Ti3N2H (R3m) | DFT (r2SCAN) | E_hull (compound itself excluded from the hull): 10 meV/atom | Fermi-level density of states: 0.39 per eV per atom
NaScTi2O6 (P21/m) | hybrid DFT (HSE06) | E_hull (compound itself excluded from the hull): 26 meV/atom
CaCu2CdZn2 (Cmmm) | DFT (r2SCAN) | E_hull (compound itself excluded from the hull): 33 meV/atom | Fermi-level density of states: 0.42 per eV per atom
ordered Ba0.75Ca0.25Br2 (P-43m) | r2SCAN+rVV10 | E_hull (compound itself excluded from the hull): 51 meV/atom